{"formula": "SnMgP₂", "sg": "I4̄2d, No. 122", "case": "wavelength: 470, thickness: 500, diameter: 20, bias: 1.2, gap: HSE06, bands: semilocal, hole mobility: 50", "xc": "a device simulation on DFT inputs", "remark": "with an input set by hand", "μp in the photodiode [cm2/V·s]": 50.0}
{"formula": "wurtzite ZnS", "sg": "P6₃mc, No. 186", "case": "wavelength: 355, thickness: 2000, diameter: 50, bias: 3, gap: HSE06, bands: semilocal, hole mobility: 280", "xc": "a device simulation on DFT inputs", "remark": "with an input set by hand", "μp in the photodiode [cm2/V·s]": 280.0}
{"formula": "Y₂CS", "sg": "P6₃/mmc, No. 194", "case": "wavelength: 850, thickness: 600, diameter: 5, bias: 1.2, gap: HSE06, bands: hse06, electron mobility: 120", "xc": "AMSET (on HSE06's bands)", "remark": "with an input set by hand", "μp in the photodiode [cm2/V·s]": 108.2}